First-principles data

| compound | system | functional | remark | length of the Cl–Zn bond formed in the reaction, in the product geometry [Å] |
|---|---|---|---|---|
| fluorinated wurtzite ZnO(10-10) with 11.9 F/nm² | ligand transfer F* + ZrCl4 → Cl* + ZrFCl3, which hands Cl to a top Zn atom (originally bonded to 4 F and 1 O), 1.34 nm² surface cell | r²SCAN+rVV10 | the surface is metastable, as it has a lower form | 2.26 |